DFT results

| Formula | Symmetry | Functional | Bulk modulus [GPa] |
|---|---|---|---|
| NbO6TaZn | P21212, no. 18 | r²SCAN | 163 |
| C8H6Br2HgN4 | P21/c, no. 14 | r2SCAN+rVV10 | 14 |
| Bi2Hf3VZr3 | P-62m, no. 189 | r²SCAN | 103 |
| BaCuSn2 | Cmcm, no. 63 | r²SCAN | 50 |
| VRh5 | Cmmm | r²SCAN | 276 |
| F6MgMnV | P42nm, no. 102 | r2SCAN+U | 102 |
| SbSc3Te3 | I4132, no. 214 | r2SCAN+rVV10 | 49 |
| Th2CoB10 | Pbam | r²SCAN | 218 |
| Sr6IrPt | Amm2 | r2SCAN+rVV10 | 23 |
| AlGaMgO4 | P4122, no. 91 | r²SCAN | 193 |
| MnNi6Al | P4/mmm | r²SCAN | 193 |
| FeIr2Pt | I-4m2, no. 119 | r²SCAN | 289 |
| AlK6Na3Sb4 | P63/mmc, no. 194 | r2SCAN+rVV10 | 20 |
| AlPd5Zr | P4/mmm, no. 123 | r²SCAN | 165 |
| Ag8Ca19N7 | Fm-3m, no. 225 | r²SCAN | 48 |
| La2N4Y3 | C2/m, no. 12 | r²SCAN | 99 |